Simulation summary

When Pb5Se4Te in R-3m (+1% biaxial strain in the (0001) plane) is calculated with HISS+SOC, the calculated direct gap Eg,dir is 0.266 eV, the strain energy Es is 1.331 meV atom⁻¹ and the average in-plane normal stress (+ tensile, − compressive) is 0.730 GPa. When HfSn₂PtS₈ in C2/m is calculated with LDA (VWN), the calculated direct gap Eg,dir is 0.668 eV. When ordered CdS₀.₅Te₀.₅ in P3m1 is calculated with TASK, the calculated direct gap Eg,dir is 1.329 eV. When Cs6Te2SeS in P3 (on the lattice of Fr6Te2SeS) is calculated with optB86b-vdW, the calculated direct gap Eg,dir is 1.804 eV. We ran HSE06 hybrid DFT on RbNaTa₂O₆ in Fm3̄m (constrained to the KNaTa₂O₆ lattice) and found that its calculated direct gap Eg,dir is 3.586 eV. Experimentally, ZnCu2SiS4 (Pmn21) has a smallest direct gap of 3.39 eV (wurtz-stannite, single crystal, E perpendicular to c, extrapolated to 0 K, piezoreflectance). We ran HSE06 hybrid DFT on orthorhombic ZnCu₂SiS₄ and found that its calculated direct gap Eg,dir is 2.715 eV. Experiment gives Bi2O3 (β, tetragonal, P-421c) a band gap of 2.58 eV. We ran DFT (PBEsol) on Bi2O3 in Fdd2 and found that its calculated direct gap Eg,dir is 1.771 eV. When PNO in Cc is calculated with DSH, the calculated direct gap Eg,dir is 9.117 eV. We ran PBE0 on Mg2SeTe in P3m1 (+2.25% shear strain between [0001] and [1-100]) and found that its calculated direct gap Eg,dir is 3.275 eV. When MoSTe in Cm is calculated with HSE06+D3(BJ), the calculated direct gap Eg,dir is 1.727 eV. We ran HSE06 hybrid DFT on zinc fluorotitanate in Fm3̄m (+3% (001) biaxial strain) and found that its calculated direct gap Eg,dir is 6.670 eV. When Zn₄O₃S in I4̄2m (at p = 8 GPa) is calculated with DFT (PBEsol), the calculated direct gap Eg,dir is 0.876 eV.